* stannite copper manganese tin selenide, +1% (001) biaxial strain: DFT-r2SCAN unit cell dimension a 5.821 Å, c-axis length 11.26 Å, calculated density 5.367 g/cm³, average nearest-neighbor distance 2.459 Å, shortest Cu nearest-neighbour distance 2.423 Å, longest center-to-vertex distance in the Cu coordination polyhedron 2.423 Å [observed: unstrained Cu2MnSnSe4 (tetragonal, I-42m): a = 5.764 Å, density = 5.43 g/cm³ (X-ray density)]